According to DFT (PBEsol), the neutral niobium vacancy (V$_{\mathrm{Nb}}$) in C$_{2}$NbTi in No. 123 (supercell of 32 atoms) has a mean radial shift ⟨Δr⟩ of the defect's first neighbours (negative if inward) of 0.033 Å and a maximum atomic displacement in the host lattice of 0.051 Å.

According to DFT (PBEsol), a neutral Sn vacancy in MgCu4Sn in F-43m (24-atom cell) has a mean radial shift ⟨Δr⟩ of the defect's first neighbours (negative if inward) of -0.048 Å and a maximum atomic displacement in the host lattice of 0.297 Å.

At the DFT (PBEsol) level, the neutral oxygen vacancy (V$_{\mathrm{O}}$) (site 3 of 3) in HfO$_{4}$Sr$_{2}$ in No. 138 (supercell of 28 atoms) shows a mean radial shift ⟨Δr⟩ of the defect's first neighbours (negative if inward) of -0.030 Å and a maximum atomic displacement in the host lattice of 0.051 Å.

At the DFT (PBE) level, the neutral sulfur vacancy (V$_{\mathrm{S}}$) in Co$_{3}$S$_{4}$ in No. 141 (supercell of 28 atoms) shows a mean radial shift ⟨Δr⟩ of the defect's first neighbours (negative if inward) of 0.154 Å and a maximum atomic displacement in the host lattice of 0.222 Å.

According to DFT (PBEsol), a neutral C vacancy (next to 3 Hf and 3 Zr) in Hf4Zr4C3N5 in P1 (32-atom cell) has a mean radial shift ⟨Δr⟩ of the defect's first neighbours (negative if inward) of 0.071 Å and a maximum atomic displacement in the host lattice of 0.086 Å.

According to DFT (r2SCAN), the neutral silicon vacancy (V$_{\mathrm{Si}}$) in pyrite-type P$_{2}$Si (supercell of 24 atoms) has a mean radial shift ⟨Δr⟩ of the defect's first neighbours (negative if inward) of -0.054 Å and a maximum atomic displacement in the host lattice of 0.063 Å.

At the DFT (PBEsol) level, a neutral Mn vacancy in K2MnF4 in I4/mmm (28-atom cell) shows a mean radial shift ⟨Δr⟩ of the defect's first neighbours (negative if inward) of 0.269 Å and a maximum atomic displacement in the host lattice of 0.401 Å.

According to DFT (r2SCAN), the neutral oxygen vacancy (V$_{\mathrm{O}}$) (site 1 of 4) in Mg$_{5}$O$_{6}$Zn in No. 187 (supercell of 36 atoms) has a mean radial shift ⟨Δr⟩ of the defect's first neighbours (negative if inward) of 0.017 Å and a maximum atomic displacement in the host lattice of 0.054 Å.

At the DFT (PBEsol) level, a neutral Zn vacancy (site 3 of 3) in HgZnSe2 in P3m1 (36-atom cell) shows a mean radial shift ⟨Δr⟩ of the defect's first neighbours (negative if inward) of -0.051 Å and a maximum atomic displacement in the host lattice of 0.157 Å.

At the DFT (PBE) level, a neutral Cd vacancy (next to 1 Se and 3 Te) in Cd8SSeTe6 in Pmm2 (32-atom cell) shows a mean radial shift ⟨Δr⟩ of the defect's first neighbours (negative if inward) of -0.228 Å and a maximum atomic displacement in the host lattice of 0.284 Å.

According to DFT (PBEsol), the neutral platinum vacancy (V$_{\mathrm{Pt}}$) in Ge$_{2}$Pt in No. 58 (supercell of 24 atoms) has a mean radial shift ⟨Δr⟩ of the defect's first neighbours (negative if inward) of -0.140 Å and a maximum atomic displacement in the host lattice of 0.203 Å.

At the DFT (r2SCAN) level, the neutral arsenic vacancy (V$_{\mathrm{As}}$) (site 2 of 5) in As$_{5}$In$_{6}$P in No. 156 (supercell of 36 atoms) shows a mean radial shift ⟨Δr⟩ of the defect's first neighbours (negative if inward) of -0.297 Å and a maximum atomic displacement in the host lattice of 0.343 Å.